We ran DFT-r2SCAN on trigonal Ga$_{4}$B$_{2}$As$_{5}$Sb in P3m1 and found that its enthalpy of formation is -0.07 eV atom⁻¹.

We ran DFT-PBEsol on monoclinic Zn$_{7}$S$_{3}$Te$_{3}$Se in Cm and found that its enthalpy of formation is -0.57 eV atom⁻¹.

When orthorhombic InAl$_{2}$As$_{3}$ in Pmn2$_{1}$ is calculated with PBEsol+D3 (remark: doubtful: it includes the strain energy of another functional's geometry), the enthalpy of formation is -0.36 eV atom⁻¹.

We ran DFT-r2SCAN on Ta2O5 in C2/m (remark: doubtful: it relaxed to a cell whose proportions differ from the given one's by over 8%) and found that its enthalpy of formation is -2.96 eV atom⁻¹. Experimentally, Ta2O5 (phase not stated) has a formation enthalpy of -2100 kJ/mol (298 K).

We ran DFT-r2SCAN on orthorhombic HfCoSi in Pnma and found that its enthalpy of formation is -0.82 eV atom⁻¹.

We ran WC on cubic ZnO$_{2}$ in Pa$\bar{3}$ and found that its enthalpy of formation is -0.93 eV atom⁻¹. In experiments on it, the formation enthalpy is -300 kJ/mol.

We ran DFT-r2SCAN on orthorhombic ordered Hf$_{0.75}$Ti$_{0.25}$TaSi in Amm2 and found that its enthalpy of formation is -0.66 eV atom⁻¹.

We ran DFT-PBEsol on orthorhombic Y$_{2}$Cu$_{2}$Ga in Cmmm and found that its enthalpy of formation is -0.41 eV atom⁻¹.